Simulation summary

| Crystal | Symmetry | Functional | Calculated band gap E_g [eV] |
|---|---|---|---|
| WPt2Ni | Pmmm | r²SCAN | 0.00 |